Simulation summary

## RhPt2Al4 (R-3m)
DFT-PBEsol results
remark: without LO-TO splitting
top zone-centre optical mode: 356 cm-1

## AlIrOsTi (F-43m)
DFT-PBEsol results
remark: without LO-TO splitting
top zone-centre optical mode: 334 cm-1

## ordered Zn0.5Cd0.5SnP1.5As0.5 (P1), ε_biax = +1% in the (001) plane
DFT-r2SCAN results
remark: without LO-TO splitting
top zone-centre optical mode: 339 cm-1

## AlCdSbTe (R3m)
DFT-PBEsol results
remark: without LO-TO splitting
top zone-centre optical mode: 300 cm-1

## CsCaSCl (R3m)
DFT (LDA) results
remark: without LO-TO splitting
top zone-centre optical mode: 274 cm-1

## AgScRb2Cl6 (Fm-3m)
DFT-HSE06 results
remark: without LO-TO splitting
top zone-centre optical mode: 302 cm-1

## Ba4SSe3 (R-3m)
PET-MAD-S 1.6 (machine-learned potential) results
remark: without LO-TO splitting
top zone-centre optical mode: 218 cm-1

## magnesium boron nitride (Mg3BN3) (P4/mmm), ε_biax = -3% in the (001) plane
DFT-PBEsol results
remark: without LO-TO splitting
top zone-centre optical mode: 1767 cm-1

## Al4PAs2Sb (P-42m)
PET-OMat-S (machine-learned potential) results
remark: without LO-TO splitting
top zone-centre optical mode: 379 cm-1

## Fe3VZr2 (R-3m)
PET-OMat-S (machine-learned potential) results
remark: without LO-TO splitting
top zone-centre optical mode: 318 cm-1

## Sb4GaPAs4 (R3m), in the In4GaPAs4 lattice
DFT-PBEsol results
remark: without LO-TO splitting
top zone-centre optical mode: 199 cm-1

## ordered MgSe0.25Te0.75 (I-42m), ε_biax = +0.8% in the (001) plane
DFT-r2SCAN results
remark: without LO-TO splitting
top zone-centre optical mode: 290 cm-1

## chalcopyrite magnesium silicon arsenide
DFT-PBEsol results
remark: without LO-TO splitting
top zone-centre optical mode: 389 cm-1

## LaCuS2 (Pmma)
DFT-r2SCAN results
remark: without LO-TO splitting
top zone-centre optical mode: 394 cm-1

## In2Ge2S7 (Fd-3m)
MACE-MPA-0 (machine-learned potential) results
remark: without LO-TO splitting
top zone-centre optical mode: 288 cm-1

## AlZn2Ni3 (Cmmm)
PET-OMat-S (machine-learned potential) results
remark: without LO-TO splitting
top zone-centre optical mode: 320 cm-1

## ordered SnS0.5SeTe0.5 (P3m1)
rVV10 results
remark: without LO-TO splitting
top zone-centre optical mode: 268 cm-1

## PtSeSO8 (Cm), +1.6% biaxial strain in the (010) plane
r2SCAN+D3(BJ) results
remark: without LO-TO splitting
top zone-centre optical mode: 1341 cm-1

## GaRuSr (P4/nmm)
MACE-MPA-0 (machine-learned potential) results
remark: without LO-TO splitting
top zone-centre optical mode: 219 cm-1

## CrZrCN (R3m)
DFT-r2SCAN results
remark: not the ground state; without LO-TO splitting
top zone-centre optical mode: 648 cm-1

## PdNb5 (Cmmm)
DFT-PBEsol results
remark: without LO-TO splitting
top zone-centre optical mode: 241 cm-1

## In2Au2Ca (I4/mmm)
PET-OMat-S (machine-learned potential) results
remark: without LO-TO splitting
top zone-centre optical mode: 146 cm-1

## Ga2S2Se (Imm2)
DFT-PBEsol results
remark: without LO-TO splitting
top zone-centre optical mode: 333 cm-1

## K3InBr4 (I4/mmm), +3.6% biaxial strain in the (001) plane, other dimensions held
DFT-PBEsol results
remark: without LO-TO splitting
top zone-centre optical mode: 118 cm-1

## HfAlSe (P4/nmm)
DFT-r2SCAN results
remark: without LO-TO splitting
top zone-centre optical mode: 400 cm-1

## Li2GeMoN4 (I-4)
DFT-r2SCAN results
remark: without LO-TO splitting
top zone-centre optical mode: 927 cm-1

## Al3Ga2Hf (P-4m2)
HISS results
remark: without LO-TO splitting
top zone-centre optical mode: 350 cm-1

## AgSb3O6 (P2/m), on the lattice of AgBi3O6
MACE-MPA-0 (machine-learned potential) results
remark: without LO-TO splitting
top zone-centre optical mode: 521 cm-1

## MgIn2PbCl6 (R3)
DFT-PBEsol results
remark: without LO-TO splitting
top zone-centre optical mode: 259 cm-1

## ZnBaTe2O7 (Ama2)
MACE-MPA-0 (machine-learned potential) results
remark: without LO-TO splitting
top zone-centre optical mode: 736 cm-1

## barium orthovanadate (Ba3V2O8) (R-3m)
DFT-PBEsol results
remark: without LO-TO splitting
top zone-centre optical mode: 861 cm-1

## Ga2PdLaSi (I4mm)
DFT-HSE06 results
remark: without LO-TO splitting
top zone-centre optical mode: 330 cm-1